Relaxed structures from a DFT study of a free-standing 2.83 nm thick (001) film of Os2Al3 (I4/mmm); 20 atomic layers, both faces Al-terminated and cut 1.26 Å above the next Os layer

They can include metastable forms, forms that only their symmetry keeps from distorting, and reference structures, such as a clean host or a free molecule. Many lattices were held, and may come from another functional.

A film (12 Al and 8 Os atoms), relaxed in PBEsol:
20
Lattice="3.1061 0 0 0 3.1061 0 0 0 41.8" pbc="T T F"
Al 1.553 1.553 7.567
Os 0 0 8.76
Al 1.553 1.553 10.298
Os 0 0 11.783
Al 1.553 1.553 13.057
Al 0 0 14.572
Os 1.553 1.553 15.842
Al 0 0 17.35
Os 1.553 1.553 18.863
Al 0 0 20.132
Al 1.553 1.553 21.668
Os 0 0 22.937
Al 1.553 1.553 24.45
Os 0 0 25.958
Al 1.553 1.553 27.228
Al 0 0 28.743
Os 1.553 1.553 30.017
Al 0 0 31.502
Os 1.553 1.553 33.04
Al 0 0 34.233

A film (12 Al and 8 Os atoms), relaxed in r2SCAN:
20
Lattice="3.1061 0 0 0 3.1061 0 0 0 41.8" pbc="T T F"
Al 1.553 1.553 7.58
Os 0 0 8.743
Al 1.553 1.553 10.3
Os 0 0 11.788
Al 1.553 1.553 13.055
Al 0 0 14.574
Os 1.553 1.553 15.837
Al 0 0 17.352
Os 1.553 1.553 18.869
Al 0 0 20.13
Al 1.553 1.553 21.67
Os 0 0 22.931
Al 1.553 1.553 24.448
Os 0 0 25.963
Al 1.553 1.553 27.226
Al 0 0 28.745
Os 1.553 1.553 30.012
Al 0 0 31.5
Os 1.553 1.553 33.057
Al 0 0 34.22
